Simulation summary

formula	system	method	remark	nuclear quadrupole coupling constant C_Q of ⁷¹Ga [MHz]
amorphous oxide with a metal composition of In:Ga:Zn = 4:1:1	Ga atom (bonded to 4 O; to 5 O without the defect; 2.79 Å from the defect) at an O vacancy (charge +2; the missing O was bonded to 2 In and 2 Ga; nearest metals Ga at 2.2 Å, In at 2.3 Å, In at 2.5 Å, Ga at 2.8 Å and Zn at 3.3 Å)	LAK on r2SCAN geometries	such values missed their lab check; a learned potential made the glass; includes a lasting rearrangement of the glass	23.1